amorphous SnO2, reaction Sn-O + CH3OH → Sn-OCH3 + H-O of one molecule with one Sn-O bond, at one 1.93 Å bond picked for a low transition state, with the attacked Sn bonded to 5 O, and the leaving O to 2 Sn at an angle of 141° to the bond, with the molecule beside it, before it reacts
functional: r²SCAN+rVV10
remark: a learned potential made the glass; other bonds change too
distance between the attacked Sn and the leaving O: 2.02 Å
distance between the attacked Sn and the O of the molecule: 2.28 Å
O(molecule)–H(transferred) distance: 1.00 Å
d(O_leaving–H_transferred): 2.18 Å